Calculated properties

Within PBEsol ΔSCF on r²SCAN+rVV10 geometries, a C atom (in C4H12NOSi; bonded to 3 H and O) of the adsorbed product of the step O-SiMe2(NMe2)* + N2O → O-SiMe(NMe2)(OMe)* + N2 (earlier: SiMe2(NMe2)2 binds at O-H and loses NMe2 as HNMe2) on α-cristobalite SiO2(101) with 4.9 single silanols per nm² (coverage 0.61 per nm²) (remark: not checked against measurements; the product may have lower forms) is found to have a core-level C 1s binding-energy shift (relative to C bonded to 3 H and Si in gaseous SiMe2(NMe2)2) of 2.63 eV.